Calculated properties

## amorphous In2O3, O atom (bonded to 4 In at 2.18 to 2.20 Å), defect-free, quenched sample 6
r²SCAN results
remark: such values missed their lab check; a learned potential made the glass
quadrupole coupling C_Q of ¹⁷O: 3.47 MHz
field-gradient asymmetry η: 0.18